We ran DFT-r2SCAN on YPt2Sn (P21/m) and found that its electrons per atom (filled shells, Y 4d) is 2.0, its band centre from the Fermi level (filled shells, Y 4d) is -2.76 eV, its electrons per atom (filled shells, Pt 5d) is 9.0, its band centre from the Fermi level (filled shells, Pt 5d) is -3.36 eV, its electrons per atom (filled shells, Sn 5s) is 1.4 and its band centre from the Fermi level (filled shells, Sn 5s) is -7.73 eV.
When Ca2Pd5InAl2 (P4/mbm) is calculated with DFT-r2SCAN, the electrons per atom (filled shells, Al 3p) is 2.3 and the band centre from the Fermi level (filled shells, Al 3p) is -3.36 eV.
We ran DFT-r2SCAN on LaYAl (P-6m2, no. 187) and found that its electrons per atom (filled shells, La 5d) is 2.3, its band centre from the Fermi level (filled shells, La 5d) is -1.35 eV, its electrons per atom (filled shells, La 4f) is 0.1, its band centre from the Fermi level (filled shells, La 4f) is -0.67 eV, its electrons per atom (filled shells, Y 4d) is 1.9 and its band centre from the Fermi level (filled shells, Y 4d) is -1.26 eV.
When C30H30N8O6 (P-1, no. 2) is calculated with r²SCAN+rVV10, the electrons per atom (filled shells, N 2p) is 3.4 and the band centre from the valence band top (filled shells, N 2p) is -4.33 eV.